α-cristobalite SiO2(101) with an F coverage of 4.9 nm⁻², etch step (*O)SiF3 + Cl(g) → *O• + SiClF3(g) (Cl• breaking the last Si-O back bond, from the Si side; once the site has reacted with 2 HF), surface area of 1.63 nm² per cell by HSE06-D3(BJ)//r2SCAN+rVV10 with a CCSD(T) cluster correction (remark: not checked against measurements) → desorption energy of the gaseous reaction product 0.37 eV